First-principles data

hydroxylated α-cristobalite SiO2(101) with 4.9 single silanols per nm², etch step (*O)3Si(OH) + HF(g) + NH3(g) → (*O)2SiF(OH) + *OH + NH3(g) (HF breaking the Si-O back bond, with NH3 as the proton's relay), A = 1.63 nm² per surface cell by r²SCAN+rVV10 (remark: the saddle covers only a later part of the step) -> lower limit of the imaginary vibrational frequency at the transition state 32 1/cm
otherwise Cl-covered Si(001)-2×1, reaction SiHCl3(g) → SiCl3* + H* (dissociative adsorption) at the two atoms of one dimer (bare Si and bare Si), 2.36 nm² cell by r²SCAN+rVV10 (remark: so low a frequency is only rough) -> lower limit of the transition-state imaginary vibrational frequency 119 1/cm